Q: What does HSE06 on r2SCAN geometries give for an O atom (bonded to 3 In and 1 Zn; 3.12 Å from the defect) at an O vacancy holding one H (charge +1; as H on metal; the missing O was bonded to 3 In and 1 Zn; nearest metals Zn at 1.9 Å, In at 2.1 Å, In at 2.5 Å, In at 2.6 Å and Zn at 3.5 Å) in amorphous In-Ga-Zn oxide (In:Ga:Zn = 2:1:1) (remark: such values missed their lab check; a learned potential made the glass)?
A: The nuclear quadrupole coupling constant C_Q of ¹⁷O is 1.70 MHz.

Q: What does PBEsol ΔSCF on HSE06 geometries give for an O atom (bonded to 5 Hf at 2.14 to 2.74 Å; 3.2 Å into the amorphous HfO2 from the interface at the N face (000-1) of GaN) in a stack of HfO2 film on the GaN(0001) substrate (remark: atoms' shifts narrowly missed their lab check; one small model of the interface)?
A: The O 1s chemical shift from the average binding energy in the bulk-like region of the amorphous HfO2 is -0.22 eV, the O 1s BE shift due to initial-state effects, relative to the average BE inside the a-HfO2 layer is 0.08 eV and the final-state contribution to the O 1s core-level shift relative to the mean line inside the amorphous HfO2 is -0.30 eV.

Q: What does r2SCAN give for shear displacement of 1/2[1-11] across the (110) slip plane in cubic molybdenum (Mo) (Im-3m) (under 2% tensile biaxial strain in the plane)?
A: The length of the slip vector, b is 2.783 angstrom.

Task: estimate the HSE06 result for Cr substituting for Cu in cuprite (dicopper oxide) (remark: spin-orbit coupling matters here, and is left out; less sure for a partly filled d or f shell; this method missed its lab check).
Answer: donor level (+1/0) above Ev 0.80 eV and donor level (+1/0) below Ec 1.23 eV

Task: estimate the transition-state theory on HSE06-D3(BJ)//r2SCAN+rVV10 result for the reaction O-H* + HfCpCl3 → O-Hf(C5H5)Cl2* + HCl (HfCpCl3 = trichloro(cyclopentadienyl)hafnium) on a-TiO2 with a surface OH coverage of 4.1 per nm² (1.46 nm² cell, gas at 10 Pa) (remark: r2SCAN+rVV10 missed its lab check on sticking probabilities; one patch of a glass that a learned potential made; with estimated vibrations).
Answer: Arrhenius activation energy referenced to the adsorbed state at 250 °C 0.56 eV, base-10 logarithm of the unimolecular rate constant from the adsorbed state in s⁻¹ at 250 °C 7.7, log10 of the backward rate constant (s⁻¹) at 250 °C 11.2 and log10 of the reactive uptake coefficient at 250 °C 0.0

Task: estimate the ωB97M-V/C-PCM//B3LYP-D4 with no outer waters result for the aqueous equilibrium [SiO(OH)3]⁻ + C6H6O3 ⇌ [Si(C6H5O3)(OH)4]⁻ (ligand, in any protonation state: maltolate) (remark: not checked against measurements, and ωB97M-V/SMD's mean absolute error on binding constants is 8.1 log units).
Answer: log K at 25 °C -0.2

Task: estimate the r2SCAN+rVV10 result for Pca2₁ HfO2 with 3.12% Ca on cation sites, compensated by vacancies on 1.56% of O sites (clamped to the polar phase's (001) plane at -1% biaxial strain, in its own lowest orientation, one quasi-random Hf31CaO63 cell).
Answer: CN_eff(Ca) 5.9, mean bond distance of Ca to its bonded neighbours 2.281 angstrom, CN_eff(Hf) 6.7, mean bond distance of Hf to its bonded neighbours 2.121 angstrom, CN_eff(O) 3.4 and mean bond distance of O to its bonded neighbours 2.121 angstrom

Task: estimate the optB88-vdW//rev-vdW-DF2 result for cyclo[CH2CH2CH2CH2CH2CH2CH2CH]_ads → cyclo[CH2CH2CH2CH2CH2CH2CHCH]_ads + H_ads at the Al/Ir-terminated IrAl(110) surface (remark: the same calculation in rev-vdW-DF2 missed its lab check).
Answer: barrier height from the adsorbed reactant to the transition state 0.64 eV

Q: What does transition-state theory on optB88-vdW//r2SCAN+rVV10 give for the reaction MoOCl4* + H2 → MoHCl4(OH)* on amorphous Al2O3 with 7.2 OH per nm², carrying the product of MoCl5 → MoCl4* + Cl* (with one of the surface's O pulled off it and onto the Mo in the product's settled form, so that the unit has no bond to the surface) (1.11 nm² cell, gas at 10 Pa) (remark: not checked against measurements; one patch of a glass that a learned potential made; the precursor's own reaction is doubtful; the slab has a lower form; with estimated vibrations)?
A: The base-10 logarithm of the unimolecular rate constant from the adsorbed state in s⁻¹ at 250 °C is -8.8.

Task: estimate the transition-state theory with Eckart tunneling on PBE0-D3(BJ)//ωB97X-D3(BJ) result for gas-phase CH3CH2I activation by Ru(dmbd)(CO)2 to form the oxidative addition product Ru(C2H5)(dmbd)I(CO)2 (dmbd: 2,3-dimethylbutadiene) (remark: the same calculation in ωB97M-V missed its lab check on rates; may be far slower at low pressure; backside and radical paths weren't searched).
Answer: log10 k_HPL at 100 °C (k in cm³/molecule/s) -23.2, log10 k_HPL at 200 °C (k in cm³/molecule/s) -21.7, log10 k_HPL at 300 °C (k in cm³/molecule/s) -20.7 and log10 k_HPL at 400 °C (k in cm³/molecule/s) -20.0

Q: What does rev-vdW-DF2 give for the reaction Si2H6* → 2 SiH3* on Si-terminated C54-TiSi2(111) precovered with 4.4 CH3CH(CH3)O per nm² (1.36 nm² cell) (remark: this method missed its lab check on clean surfaces' barriers; the surface itself rearranges; the layer rearranges into a lower form than its reference; an adsorbed state may be short-lived; the layer has a lower arrangement that the search missed; counts from the reactant's rearranged layer; the top may be too high, as its layer is in a higher form than the reactant's; the search may have missed a lower arrangement of the layer; only an estimate, as no saddle converged)?
A: The barrier height from the adsorbed reactant to the transition state is 1.30 eV.

Q: What does LAK give for Heusler MgNi2In (remark: not checked against measurements)?
A: The AFS (sum of spin-up and spin-down) is 39.9 Å⁻², the mean Fermi velocity vF is 6.45 ×10⁵ m/s and the electronic density of states at the Fermi energy, N(EF) is 0.589 states/(eV atom).

Task: estimate the HSE06 result for interstitial O near the interface of amorphous Al2O3 on amorphous InGaZn4O7 (2.3 Å into the amorphous Al2O3 from interface 2, bonded to 3 Al at charge 0, bonded to 3 Al at charge -2) (remark: one site in one model; the defect moves or rebonds away from this site; not converged with the cell's size; this method missed its lab check).
Answer: thermodynamic charge-state transition energy (0/-2) measured from the valence band top of amorphous InGaZn4O7 1.64 eV, (0/-2) charge transition level below the CBM of amorphous InGaZn4O7 0.84 eV, thermodynamic charge-state transition energy (0/-2) measured from the valence band top of amorphous Al2O3 1.61 eV and (0/-2) charge transition level below the CBM of amorphous Al2O3 3.83 eV

Q: What does PBEsol give for a single Rh adatom on TiN(111), with a full layer of O in the places of the next N, and H on one O in three (unreacted with the surface) (remark: the same calculation in r2SCAN+rVV10 missed its lab check; rests on an intact structure that is metastable against reacting with the surface; an idealized termination)?
A: The energy gain on adsorption of an isolated atom, E(slab) + E(free atom) − E(adatom/slab) is 2.51 eV.

Task: estimate the HSE06 (relaxed in HSE06) result for an interstitial N2 molecule in amorphous InGaZnO4 of low density (5.24 g/cm³) (at a site beside a void where it rests at charge 0 as an N2 molecule, with N bonded to no metal, and N bonded to no metal, Fermi level at the conduction band minimum, against N2 gas) (remark: a learned potential made the glass; not checked against measurements; without dispersion; one site in one model).
Answer: formation energy at charge 0 -0.02 eV

Task: estimate the r2SCAN-D4//PBE0-D3(BJ) result for the gas-phase reaction Lu(OMe)3 → LuH(OMe)2 + HCHO (remark: not checked against measurements; the saddle lies below the separated products).
Answer: ΔH‡_298K for a single step 166.2 kJ/mol

Q: What does a collision-limit estimate on ωB97M-V//PBE0-D3(BJ) give for the gas-phase reaction GaCl3(py) → GaCl3 + pyridine (py: pyridine) (remark: not checked against measurements)?
A: The log10 of an upper bound on the high-pressure rate constant in s⁻¹ at 200 °C is 2.0, the log10 of an upper bound on the high-pressure rate constant in s⁻¹ at 300 °C is 4.8 and the log10 of an upper bound on the high-pressure rate constant in s⁻¹ at 400 °C is 6.7.

Task: estimate the PBEsol on r2SCAN+rVV10 geometries result for an orthorhombic (Pca2_1) Hf0.5Zr0.5O2(001) ferroelectric capacitor with Ti-terminated TiN(111) electrodes at zero bias (6 cation planes thick, ordered alloy, rock-salt TiN strained to fit the film, abrupt single-domain model, polarization counted from cubic fluorite) (remark: the same calculation in HSE06 missed its lab check; the film is so thin that its interfaces distort its middle; the film became distorted at an interface).
Answer: φBn at the interface where P points from the electrode into the film 0.66 eV, electron barrier height for polarization directed toward the interface 0.36 eV, hole injection barrier at the electrode from which the polarization points away 3.29 eV and EF − EV at the interface that the polarisation points towards 3.59 eV

Q: What does r2SCAN on r2SCAN+rVV10 geometries give for a surface Ru atom (bonded to 9 Ru, and to S of the adsorbate; 1.2 Å below the adsorbate-free surface's top heavy atom) beside intact adsorbed HexSH on O-precovered Ru(0001) (0.25 ML, hcp sites, 2×2) (coverage 0.99 per nm²)?
A: The Bader charge on Ru in the ground state is 0.04 e and the net Bader charge of the core-ionized ruthenium atom, core-hole charge included is -0.26 e.

Task: estimate the HSE06+rVV10 on r2SCAN+rVV10 geometries result for one Au atom on free-standing pristine monolayer 1H-WSe2, at 4% biaxial tension (where it lands, in a periodic sheet of 81 atoms).
Answer: ε_HOMO relative to E_vac on the atom's side -5.09 eV and lowest unoccupied molecular orbital (LUMO) energy with respect to the vacuum on the atom's side of the sheet -4.26 eV

Task: estimate the ωB97M-V//r2SCAN+rVV10 result for the etch step *HfBr + HBr(g) → *HfBr-Br + H (on 1 O) (HBr splitting its H-Br bond; once the site has reacted with 1 HBr) on adsorbate-free m-HfO2(001) (1.06 nm² cell) (remark: not checked against measurements; the surface is metastable, as it has a lower form).
Answer: binding energy of the reactant on the surface before reaction (negative if bound) -0.55 eV and reaction energy relative to the separated reactants -1.27 eV

Task: estimate the PBEsol on r2SCAN+rVV10 geometries result for an isolated MgO(100) slab of 8 cation planes built from the B1 (Fm-3m) phase (2×2 cell, with 2 HCl taken up on each face per 35 Å² cell) (remark: not checked against measurements).
Answer: γ_surf (mean of both faces, relative to the crystal and free HCl at 0 K) 0.27 J m-2, energy relative to the bulk rock salt (Fm-3m) phase and free HCl at 0 K 37.1 meV per cation and adsorption energy per HCl relative to the bare film (negative if favorable) -0.798 eV

Task: estimate the rev-vdW-DF2//r2SCAN+rVV10 result for the etch step (*O)3Si(OH) + HCl(g) → (*O)2SiCl(OH) + *OH (HCl breaking the Si-O back bond) on amorphous SiO2 surface with 4.1 OH nm⁻² (at a site where one Si atom starts bonded to O at 1.60, O at 1.63, O at 1.64, O at 1.64 Å, 1.45 nm² cell) (remark: r2SCAN+rVV10 missed its lab check on barriers; one patch of a glass that a learned potential made; one site of one small amorphous model; the surface is metastable, as it has a lower form).
Answer: reaction barrier with respect to the adsorbed reactant 1.35 eV, apparent activation barrier relative to the separated reactants 1.03 eV and activation energy of the reverse reaction 1.44 eV

Task: estimate the r2SCAN-D4//ωB97X-D3(BJ) result for the gas-phase dissociative electron attachment e⁻ + RuCpCl(CO) → RuCp(CO)⁻ + Cl (remark: not checked against measurements).
Answer: thermochemical threshold at 0 K 2.80 eV

Task: estimate the PBEsol result for interstitial O at the Si-terminated CoSi2(111)/Ta-terminated WC-type TaN(0001) coincidence interface (one solute atom per 0.86 nm², matched at 7:12 surface cells, rotated by 10.9°, TaN strained by -2.2% and -2.2%) (remark: not checked against measurements; an idealized interface, with no sites tried inside the TaN).
Answer: segregation energy for the energetically preferred site, interstitial solute in bulk CoSi2 as reference (negative = stable segregation) -1.64 eV

Task: estimate the r2SCAN+rVV10 result for perovskite SrTiO3 with 1 W substituting for Ti and 1 Sr vacancy per 4 formula units (lowest arrangement found, stress-free, space group P1, pseudocubic axes a ≤ b ≤ c) (remark: not checked against measurements; the cell is polar, so this may be a frozen ferroelectric's response; omits the quantum motion that keeps real SrTiO3 non-polar; includes local shifts around the defects).
Answer: point-charge polarization with formal ionic charges 17.7 μC/cm2

Task: estimate the PBE0-D3(BJ) result for gaseous Ir(EtCp)(CO)2.
Answer: r_min(Ir–C) from the Ir center to the ligand 1.841 angstrom, r_max(Ir–C) between the central atom and its ligands 2.301 angstrom, q_IAO(Ir) of the central atom 0.62 e and Q_Bader(Ir), central atom 0.54 e

Task: estimate the PBE0-D3(BJ)/SMD//B3LYP-D4 result for the aqueous cleavage of the Si-Cl bond of Si(OSiH3)3-Cl (a cluster model of SiO2 with leftover Cl) by acid hydrolysis with H3O⁺ (3 further explicit waters, etchant at 1 mol/L, associative path) (remark: this method missed its lab check; the change with temperature is unreliable; probably too high, as the hydronium must stay beside the bond).
Answer: log10 of the Eyring rate constant per bond (s⁻¹) at 80 °C and 1 M etchant -1.2 and log10 of the Eyring rate constant per bond (s⁻¹) at 160 °C and 1 M etchant -0.8

Task: estimate the RPBE on r2SCAN+rVV10 geometries result for a short-circuited Ru(0001)/Hf0.5Zr0.5O2(111)/Ru(0001) capacitor with a polar Pca2_1 film (6 cation planes thick, ordered alloy, hcp Ru strained to fit the film, abrupt single-domain model, polarization counted from cubic fluorite, with La in place of all the outermost cations and 1/2 O removed for each outermost cation at its top interface, polarized toward the top interface) (remark: the same calculation in HSE06 missed its lab check).
Answer: φBn at the interface where P points from the electrode into the film 1.56 eV, electron barrier height for polarization directed toward the interface 2.01 eV, hole injection barrier at the electrode from which the polarization points away 2.50 eV and EF − EV at the interface that the polarisation points towards 2.05 eV

Task: estimate the PBEsol on HSE06 geometries result for the model's 15 Zr atoms bonded to six O in the amorphous ZrO2 in a stack of a-ZrO2 on a-Al2O3 (remark: atoms' shifts narrowly missed their lab check; one small model of the interface).
Answer: ⟨ΔEB⟩ of Zr 3d (initial state, zero at the mean line inside the amorphous ZrO2) -0.10 eV, minimum initial-state Zr 3d core-level shift relative to the mean line inside the amorphous ZrO2 -0.35 eV and highest Zr 3d core-level BE shift excluding final-state effects, referenced to the mean line inside the amorphous ZrO2 0.06 eV

Task: estimate the LAK on r2SCAN geometries result for an O atom (neighbours In at 2.03 Å (which has 5 O), In at 2.03 Å (3 O), In at 2.12 Å (5 O); 2.92 Å from the defect) at an O vacancy holding one H (charge +1; as H on metal; the missing O was bonded to 1 In and 2 Zn; nearest metals In at 1.8 Å, Zn at 2.1 Å, Zn at 2.7 Å, In at 3.6 Å and In at 3.6 Å) in a-In-Zn-O (cation ratio In:Zn = 5:1) (remark: such values missed their lab check; a learned potential made the glass).
Answer: nuclear quadrupole coupling constant C_Q of ¹⁷O 5.19 MHz and η (EFG) 0.31

Q: What does DD-PBE0 give for an O vacancy in amorphous In-Ga oxide (In:Ga = 3:1) (180-atom sample no. 7, Fermi level at the conduction band minimum, against ½O2) (remark: a learned potential made the glass; not checked against measurements)?
A: The combined formation (lowest) and long-range migration energy, E_f + Eb, in the +2 charge state is 3.43 eV.